Simulation summary

formula  space group  system  method  remark  ionization potential [eV]
Ba2Ge  Pnma, no. 62  (001)-oriented surface, top layer Ba, then Ge, from the bulk band edges  HSE06  -  2.0
ScInW2O8  P-3m1, no. 164  (10-12)-oriented surface, top layer a half layer of O, then O, from the bulk band edges  r²SCAN+U  -  6.9
GaAl3N4  Cm, no. 8  (10-1)-oriented surface, top layer GaAlN2, then Al2N2, from the bulk band edges  r²SCAN  -  6.2
CdSnAsP  I2_12_12_1, no. 24  (011)-oriented surface, top layer a half layer of As, then Cd, from the bulk band edges  r²SCAN+rVV10  -  4.7
SrSi(AsO4)2  C2/m, no. 12  (112)-oriented surface, top layer O, then O and As, from the bulk band edges  r²SCAN  -  8.6
Na14Mn2O9  P-3, no. 147  (2-1-11)-oriented surface, top layer Na, then Na and Na3Mn, from the bulk band edges  r²SCAN+U  -  2.3
Ba3ScBi3  P2_1/c, no. 14  (010)-oriented surface, top layer Bi, then Ba, a half layer of Ba, a half layer of Ba and ScBi2, from the bulk band edges  HSE06  -  3.6
SmCoO3  Pnma  (121) surface, ending in 4 O over O, from the bulk band edges  HSE06  4f levels left out  7.6
pentacalcium trialuminate  Cmc2_1, no. 36  (100)-oriented surface, top layer 2 O, then CaAl, from the bulk band edges  r²SCAN  -  5.5
Ba4SrF10  I4/m, no. 87  (120)-oriented surface, top layer Ba4SrF10, then Ba4SrF10, from the bulk band edges  HSE06  -  8.2
LaRhF6  R-3  (01-12) surface, ending in F over 2 F, from the bulk band edges  HSE06  -  7.7
Ba4WN4Cl2  P2_1/m, no. 11  (101)-oriented surface, top layer Cl (out of BaCl), then a half layer of Ba, Ba (out of BaCl) and BaN2Cl, from the bulk band edges  r²SCAN+rVV10  -  3.5
AuInCr4S8  F-43m, no. 216  (311)-oriented surface, top layer a half layer of S, then Cr, 2 S, S, S and Au, from the bulk band edges  r²SCAN  -  6.2
wurtzite magnesium selenide  -  (11-20)-oriented surface, top layer MgSe, then MgSe, from the bulk band edges  HSE06  -  6.9
MnPtS4  C2/m, no. 12  (100)-oriented surface, top layer 2 S, then MnPt, from the bulk band edges  HSE06  -  6.2
NaBaPdH3  P63/mmc  (10-10) surface, ending in half a plane of Na over 2 H, from the bulk band edges  r²SCAN  -  2.9
In4AsP3  P-43m, no. 215  (110)-oriented surface, top layer In2AsP, then In2P2, from the bulk band edges  HSE06  -  5.5
thallium gallium telluride  I4/mcm, no. 140  (100)-oriented surface, top layer Te, then TlGa, from the bulk band edges  r²SCAN+rVV10  -  5.4
cubic potassium hexachlorotellurate  -  (211)-oriented surface, top layer a half layer of Cl, then KTeCl (out of K2TeCl2) and 4 Cl, from the bulk band edges  HSE06  -  6.6
P2S7  P2_1/c, no. 14  (110)-oriented surface, top layer S (out of PS), then S, S, P (out of PS) and S, from the bulk band edges  HSE06  -  6.9
VTe4  P4/mcc, no. 124  (101)-oriented surface, top layer Te, then Te and V, from the bulk band edges  r²SCAN+rVV10  -  5.0
Cu2(PO4)F  C2/c  (001) surface, ending in half a plane of Cu over OF, 2 O, Cu, O, P, P, O, Cu, 2 O, OF and 2 Cu, from the bulk band edges  r²SCAN  -  6.8
stannite Ag2CdGeSe4  -  (103)-oriented surface, top layer Se, then Ge, from the bulk band edges  HSE06  -  5.8
Cs3CdCl5  I4/mcm, no. 140  (100)-oriented surface, top layer Cs (out of CsCl2), then 2 Cl (out of CsCl2) and CsCdCl, from the bulk band edges  r²SCAN+rVV10  -  4.6